{"formula": "diffusion of copper along a Σ7 (321)[-111] symmetrical tilt grain boundary in face-centered cubic iridium", "xc": "r2SCAN", "remark": "this method missed its lab check", "energy of the substitutional Cu above the most stable state of Cu there [eV]": 0.00, "energy of the pair of substitutional Cu and a vacancy on Ir sites above the most stable state of Cu there [eV]": 1.32, "energy of the Cu interstitial or interstitialcy above the most stable state of Cu there [eV]": 0.96}